Simulation summary

Task: estimate the HSE result for the (010) surface of C14H18Cu2N2O14 (P-1) (ending in half a plane of H over HO (out of HO2N), CuO (out of CuCHO), O, HO, O (out of HO) and 2 C, from the bulk band edges).
Answer: ionization potential 7.63 eV

Task: estimate the r²SCAN result for a neutral Zr vacancy in Zr5Rh2In4 (Pbam) (site 2a at 0 0 0, Zr-rich).
Answer: formation energy 1.51 eV

Q: What does r2SCAN+U+rVV10 give for CoCl₂·H₂O(110) surface (Pna2₁) (terminated by H over H and O and, on the other side, terminated by Cl over H)?
A: The surface energy averaged over both terminations is 0.33 J/m², the occupied surface-state level above the bulk VBM is 0.86 eV, the empty surface state depth below EC is 0.48 eV and the mean direction-averaged surface stress (tensile positive) is 0.1 N/m.

Q: What does HSE give for a random alloy of ZnSi0.875Ge0.125N2 (Pna21)?
A: The calculated Eg is 4.71 eV.

Task: estimate the DD-RSH-CAM result for K replacing Ba in Ba₂SSe (R3̄m) (remark: further charges may be stable).
Answer: charge-state transition level (−/+) referenced to the VBM 0.52 eV and charge-state transition level (−/+) under the CBM 3.07 eV

Q: What does r²SCAN give for ClLaO₄S(100) surface (P2₁/c) (terminated by O over SO, from the bulk band edges)?
A: The ionization potential is 8.76 eV.

Task: estimate the r²SCAN result for the (0001) surface of hcp Au (P63/mmc) (ending in Au over Au).
Answer: specific surface energy 0.85 J/m²
Measurements on Au (Fm-3m) find a mean surface energy of 1.4 J/m² (solid-vapor).

Task: estimate the r2SCAN+rVV10 result for the (0001) surface of BiTe (P-3m1) (ending in Te over Bi, Te, Bi, Te and Bi).
Answer: work function 4.63 eV

Task: estimate the r2SCAN+rVV10 result for Au₂BaS₂(001) surface (I4₁/amd) (terminated by half a plane of Au over BaS₂).
Answer: occupied surface-state level above the bulk VBM 0.11 eV, empty surface state depth below EC 0.63 eV and direction-averaged surface stress (tensile positive) 0.2 N/m

Q: What does r2SCAN+rVV10 give for TlCdClF2 (P4mm)?
A: The calculated direct band gap with SOC is 3.78 eV.

Q: What does r²SCAN give for NTiZr₂(001) surface (Immm) (terminated by Zr over TiN)?
A: The direction-averaged surface stress (tensile positive) is 1.9 N/m.

Task: estimate the DD-RSH-CAM result for a N-on-Al antisite defect in B1 AlN.
Answer: charge-state transition level (+/2+) referenced to the VBM 0.91 eV, charge-state transition level (+/2+) under the CBM 5.87 eV, charge-state transition level (0/+) referenced to the VBM 1.84 eV, charge-state transition level (0/+) under the CBM 4.94 eV, charge-state transition level (2−/0) referenced to the VBM 2.07 eV and charge-state transition level (2−/0) under the CBM 4.71 eV

Q: What does r²SCAN give for the (111) surface of Ti4Ni2O (Fd-3m) (ending in 3 Ti over TiO3 and, on the other side, ending in 3 Ni over 3 Ti)?
A: The surface energy averaged over both terminations is 2.31 J/m² and the mean direction-averaged surface stress (tensile positive) is 2.4 N/m.

Q: What does HSE give for a defect pair of Be replacing Ga and O replacing N in GaN?
A: The E_bind (isolated defects minus complex) for Fermi level at the valence band maximum is 0.51 eV, the E_bind (isolated defects minus complex) for Fermi level in the middle of the gap is 0.92 eV, the E_bind (isolated defects minus complex) for Fermi level at the conduction band minimum is 0.92 eV and the E_bind (isolated defects minus complex) for neutral pair from neutral constituents is 3.71 eV.

Task: estimate the HSE result for a S interstitial in AgK₂S₄Sb (Pnn2).
Answer: charge-state transition level (0/+) referenced to the VBM 0.16 eV and charge-state transition level (0/+) under the CBM 2.04 eV

Task: estimate the r²SCAN result for the (112) surface of TaMnP (Pnma) (ending in MnP2 over Ta).
Answer: direction-averaged surface stress (tensile positive) 1.3 N/m